Computed values

Q: What does r²SCAN+rVV10 give for the reaction Zr-O + H2O → Zr-OH + H-O of one molecule with one Zr-O bond in non-crystalline Zr₂Al₂O₇ (at one 2.38 Å bond picked as typical, with the attacked Zr bonded to 7 O, and the leaving O to 1 Al and 3 Zr at angles of 87°, 90° and 129° to the bond, in the product) (remark: a learned potential made the glass; other bonds change too; the molecule splits at another bond first; the attacked bond doesn't fully break)?
A: The Bader charge on Zr at the site of attack is 2.65 e, the Bader effective charge of the departing O atom is -1.38 e, the q_Bader(O of the molecule) is -1.38 e and the Bader charge on the transferred H atom is 0.61 e.

Task: estimate the r²SCAN+rVV10 result for the reaction Zr-O + H2O → Zr-OH + H-O of one molecule with one Zr-O bond in non-crystalline ZrO₂ (at one 1.96 Å bond picked for a low product, with the attacked Zr bonded to 6 O, and the leaving O to 2 Zr at an angle of 146° to the bond, at the transition state) (remark: a learned potential made the glass; other bonds change too; the attacked bond doesn't fully break).
Answer: Bader charge on Zr at the site of attack 2.65 e, Bader effective charge of the departing O atom -1.34 e, q_Bader(O of the molecule) -1.36 e and Bader charge on the transferred H atom 0.62 e